Computed values

* Ti<sub>4</sub>WCo<sub>3</sub> (110) [P4/mmm], 4.3 Å film: DFT-HSE06 calculated band gap 0.00 eV
* V<sub>4</sub>InAlC<sub>2</sub> (11-20) [P-6m2], 7.3 Å film: HSEsol calculated band gap 0.00 eV